Formula & Symmetry & Case & Functional & Remark & Result & expt. \\
\hline
Pd & - & - & PBE+SOC & doubtful & density of states within about 0.4 eV of the Fermi energy 1.653 states/eV per atom & - \\
PdPtGeSi & No. 6 & - & MACE-MPA-0 (machine-learned potential) & - & ΔE$_{f}$ -0.55 eV/atom & - \\
SnPbTeSe & No. 123 & - & r2SCAN+rVV10 & doubtful: it includes the strain energy of another functional's geometry & ΔE$_{f}$ -0.44 eV/atom & - \\
GeSb$_{2}$S$_{4}$ & - & isolated sheet, two layers, parallel, S over Sb & rev-vdW-DF2 & - & density of states within about 0.2 eV of the Fermi energy 0.112 states/eV per atom; interlayer binding energy of the bilayer 0.298 J m-2 & - \\
SnCsClIBr & No. 47 & 1 + 1 superlattice & PBEsol & - & density 4.272 g/cm3; average nearest-neighbor distance 3.093 Å; a-axis length 4.386 Å; lattice parameter b 8.033 Å; cell length c 10.90 Å; avg. distance from I to its 2 NNs 3.121 Å & - \\
WO$_{3}$ & No. 129 & - & PBEsol & doubtful & m$_{e}$* 0.24 m₀ & WO3 (P21/c): electron mass = 0.9 m_e (298 K, approximate value) \\
GaIn$_{2}$AlN$_{4}$ & No. 6 & 2 + 2 superlattice & PBE & - & avg. distance from Al to its 4 NNs 1.951 Å; avg. distance from Ga to its 4 NNs 2.001 Å & - \\
Sb2Se3 & - & sheet, two layers, turned 180°, Se over a deeper Se & PBE0@PBE & - & computed VBM–CBM gap 0.94 eV & - \\
C & - & isolated sheet & LDA & doubtful & vacuum work function 4.48 eV & - \\
Co2NiPtCu4 & P4mm & 1 + 1 superlattice & PBE & - & density 10.69 g/cm3; average nearest-neighbor distance 2.526 Å; a-axis length 2.628 Å; cell length c 14.07 Å; avg. distance from Ni to its 12 NNs 2.531 Å; avg. distance from Pt to its 12 NNs 2.647 Å & - \\
MnFeCoNi2 & Pc & 2 + 2 superlattice & LDA & doubtful: it includes the strain energy of another functional's geometry & ΔE$_{f}$ 0.18 eV/atom & - \\
CoFe$_{6}$Mn & No. 38 & - & PBE & - & computed VBM–CBM gap 0.00 eV & - \\